Computed values

Within r²SCAN+U, Fe6O7F5 (C2) is found to have a mass-specific isochoric heat capacity at 298 K of 0.651 J/g·K.

Within r²SCAN, Ti2Ni21B6 (Fm-3m) is found to have a frequency-pressure slope of the highest phonon mode of 4.1 cm-1/GPa, a Grueneisen coefficient of the highest-lying vibrational mode of 1.75, a minimum mode Grüneisen parameter for frequencies at or above 50 cm-1 of 1.3 and a bulk modulus of elasticity of 248 GPa.

Within r²SCAN, NiSrGe2 (Cmcm) is found to have a percent change in lattice parameter a per 1% change in volume of 0.48, a percent change in lattice parameter b per 1% change in volume of 0.24 and a % change in c per 1% change in cell volume of 0.28.

manganese(IV) selenite (P21/c) was studied in r²SCAN+U, where its mean onsite force constant of the manganese atoms equals 473 N/m, its mean onsite force constant of the selenium atoms equals 485 N/m and its mean onsite force constant of the oxygen atoms equals 248 N/m.

ZrCuGeAs (P4/nmm) was studied in r²SCAN, where its mean vibrational wavenumber of the Zr sublattice equals 172 cm⁻¹, its mean vibrational wavenumber of the Cu sublattice equals 134 cm⁻¹, its mean vibrational wavenumber of the Ge sublattice equals 174 cm⁻¹ and its mean vibrational wavenumber of the As sublattice equals 181 cm⁻¹.

Sr2BaAs2 (P-3m1) was studied in r²SCAN with spin–orbit coupling, where its number density of carriers of each sign without doping at 900 K equals 1.5e+16 cm⁻³.

Ga2BaTe4 (Cccm) (evaluated at temperature T = 600 K) was studied in r²SCAN+rVV10, where its phonon frequency below which 50% of the heat is carried for a grain size of 100 nm equals 34 cm⁻¹ and its phonon frequency below which 90% of the heat is carried for a grain size of 100 nm equals 91 cm⁻¹.

AlB2-type manganese diboride (P6/mmm) was studied in r²SCAN, where its mean onsite force constant of the manganese atoms equals 157 N/m and its mean onsite force constant of the boron atoms equals 278 N/m.

Y3La5O12 (I212121) was studied in r²SCAN, where its largest component of the Pockels tensor equals 0.45 pm/V, its maximum n³r equals 3.47 pm/V and its maximum electro-optic figure of merit n³r/ε (ε along the field) equals 0.22 pm/V.

Within r²SCAN, Cr4MnAgS8 (F-43m) (evaluated at temperature T = 300 K) is found to have a wavenumber below which vibrational modes carry 50% of the heat current of 40 cm⁻¹ and a wavenumber below which vibrational modes carry 90% of the heat current of 144 cm⁻¹.

Within r²SCAN, BeMgSi2As4 (I-4) is found to have a Mg c-axis RMS displacement at 298 K of 0.107 Å, a u_rms,⊥c(Mg, 298 K) of 0.102 Å, a Be c-axis RMS displacement at 298 K of 0.102 Å, a u_rms,⊥c(Be, 298 K) of 0.102 Å, a Si c-axis RMS displacement at 298 K of 0.081 Å and a u_rms,⊥c(Si, 298 K) of 0.085 Å.

Electrons in Na2Te (Fm-3m) was studied in HSE06 with spin–orbit coupling, where its Seebeck coefficient (1e+18 cm⁻³ doping, 600 K) equals -396 μV/K, its Seebeck coefficient (1e+19 cm⁻³ doping, 600 K) equals -206 μV/K and its Seebeck coefficient (1e+20 cm⁻³ doping, 600 K) equals -68 μV/K.